Calculated properties

LiVSe₂ (R3m), substitutional Sn impurity at the vanadium site, 1 out of 7 by r²SCAN+rVV10 => total magnetic moment per cell 11 μ_B, largest single-site spin moment (m_max) 2.000 μ_B
HgNO₃I (Pnma), neutral Cu interstitial defect, supercell of 48 atoms by rVV10 => total magnetic moment per cell 1 μ_B, largest single-site spin moment (m_max) 0.169 μ_B
Mn7CdO12 (Im-3), neutral Mn vacancy (4-fold site), 40-atom cell by HISS => total magnetic moment per cell 47 μ_B, largest single-site spin moment (m_max) 3.648 μ_B
α-germanium, Mo substitutional, 1 out of 54 by PBE0 => total magnetic moment per cell 2 μ_B, largest single-site spin moment (m_max) 1.521 μ_B
spinel nickel orthogermanate, substitutional Se impurity at the Ni site, doped with 12.5% selenium by DFT-PBEsol => total magnetic moment per cell 13.99 μ_B, largest single-site spin moment (m_max) 1.561 μ_B
MgCd₃Zn₂O₆ (Pm), substitutional Fe impurity at the Zn site (site 1 of 2), 1 out of 4 by WC (remark: doubtful: the moment doesn't fit the electron count, so bands are partly filled on this k-mesh) => total magnetic moment per cell 4.794 μ_B, largest single-site spin moment (m_max) 3.832 μ_B
NaAgIn₂Te₄ (I4̄2m), substitutional Sn impurity at the In site, 1 out of 10 by DFT-r2SCAN (remark: doubtful: the k-mesh, or the interpolation on it, may be too coarse) => total magnetic moment per cell 0.250 μ_B, largest single-site spin moment (m_max) 0.036 μ_B
InGa₃S₄ (R3m), neutral antisite In on the S sublattice (site 2 of 4), supercell of 32 atoms by DFT-r2SCAN (remark: doubtful) => total magnetic moment per cell 0.996 μ_B, largest single-site spin moment (m_max) 0.115 μ_B
CdCN2 (R-3m), Ni substituting for Cd, 1 in 8 by vdW-DF-cx => total magnetic moment per cell 2 μ_B, largest single-site spin moment (m_max) 1.447 μ_B
KNa₂YI₆ (R3), neutral Na vacancy (site 2 of 2), supercell of 30 atoms by DFT-PBEsol => total magnetic moment per cell 0.996 μ_B, largest single-site spin moment (m_max) 0.067 μ_B
CoGeO3 (C2/c), Ga substituting for Ge, 1 in 8 by DFT-PBEsol => total magnetic moment per cell 25 μ_B, largest single-site spin moment (m_max) 2.618 μ_B
Cs₂TaSI₅ (I4mm), substitutional P impurity at the S site, 1 out of 4 by BEEF-vdW => total magnetic moment per cell 1 μ_B, largest single-site spin moment (m_max) 0.200 μ_B
Mo₂CrS₂Se₄ (P3m1) by GAM (remark: doubtful: the moment doesn't fit the electron count, so bands are partly filled on this k-mesh) => total magnetic moment per cell 8.126 μ_B, largest single-site spin moment (m_max) 2.694 μ_B
CaFeGaO4 (Cmcm), V substituting for Fe, 1 in 6 by PBEsol+U => total magnetic moment per cell 3.008 μ_B, largest single-site spin moment (m_max) 4.135 μ_B
GdCuO₂ (P6₃/mmc), substitutional Sc impurity at the Gd site, 1 out of 8 by DFT-PBEsol => total magnetic moment per cell 49 μ_B, largest single-site spin moment (m_max) 6.838 μ_B
nickel tantalate (P4₂/mnm), substitutional Re impurity at the Ni site, 1 out of 4 by r²SCAN+rVV10 => total magnetic moment per cell 7 μ_B, largest single-site spin moment (m_max) 1.671 μ_B